crystal, space group, case, functional, remark, result, experiment
AlGa7AsSb7, "R3m, no. 160", "neutral Al on the Ga site (Al(Ga)) (site 2 of 7), 48-atom cell, chemical potentials of the pure elements", SevenNet-l3i5 (machine-learned potential), -, E_f -0.08 eV, -
InHf2Te4, "P2/m, no. 10", "neutral In on the Hf site (In(Hf)) (site 2 of 2), 28-atom cell, chemical potentials of the pure elements", BEEF-vdW, doubtful: it includes the strain energy of another functional's geometry, E_f 1.32 eV, -
AgAuTi4, "P4/mmm, no. 123", "neutral Ti vacancy defect (v(Ti)) (next to 4 Au and 8 Ti), 24-atom cell, chemical potentials of the pure elements", r2SCAN meta-GGA, -, E_f 2.83 eV, -
Pb2CdSnTe4, R3m, "(11-20) surface, 6.7 Å film", r2SCAN meta-GGA, -, electron affinity (EA) 4.29 eV, -
CsHgAlF6, P312, "neutral H interstitial, 27-atom cell, from the pure elements", rVV10, doubtful: it includes the strain energy of another functional's geometry, E_f 0.15 eV, -
Ti2Nb, I4/mmm, -, DFT (PBEsol), -, computed electronic band gap 0.00 eV, "Ti2Nb (phase not stated): band gap = 0 eV (a metal, no gap)"
BeZn2S3, Imm2, "(010) surface, 16.5 Å film", r2SCAN+D3(BJ)-ATM, -, E_surf 0.73 J/m², -
AlRu4Ta3(110) slab, "P4/mmm, no. 123", 8.6-Å-thick slab, MACE-MPA-0 (machine-learned potential), -, E_surf 2.06 J/m², -
Ni2Zr2Sc(100) slab, "P4/mbm, no. 127", 10.9-Å-thick slab, r2SCAN meta-GGA, -, E_surf 1.76 J/m², -
InRh3Mg2, "Cmmm, no. 65", "neutral Mg on the Rh site (Mg(Rh)) (next to 4 In and 4 Mg), simulation box of 54 atoms", r2SCAN meta-GGA, -, density of states within about 0.4 eV of the Fermi energy 0.378 states/eV per atom, -
In8AuY2, "Cmmm, no. 65", "La at the Y position (La(Y)), 1 in every 6 substituted", r2SCAN meta-GGA, -, density of states within about 0.4 eV of the Fermi energy 0.397 states/eV per atom, -
B2 RuSi, -, "Pt at the Si position (Pt(Si)), 1 in every 16 substituted", DFT-LDA, -, density of states within about 0.4 eV of the Fermi energy 0.269 states/eV per atom, -
MnLi2F5, "P-1, no. 2", "Cl at the F position (Cl(F)) (next to 2 Li and 2 Mn), 1 in every 20 substituted", HSE06 hybrid DFT, -, computed largest energy gap near the Fermi level 3.710 eV; computed HOMO-LUMO gap 3.710 eV; net spin magnetic moment per cell 0.000 μ_B; maximum site-projected spin moment 3.427 μ_B, -
Co5Ir(010) slab, "Cm, no. 8", 7.6-Å-thick slab, vdW-DF-cx, doubtful: it includes the strain energy of another functional's geometry, E_surf 3.49 J/m², -
ZnIrCa4, "C2/c, no. 15", -, HSE06 hybrid DFT, doubtful: it includes the strain energy of another functional's geometry, heat of formation -0.24 eV per atom, -
Pt8Ta(001) slab, "I4/mmm, no. 139", 7.8-Å-thick slab, HSE06 hybrid DFT, -, density of states within about 0.2 eV of the Fermi energy 0.791 states/eV per atom, -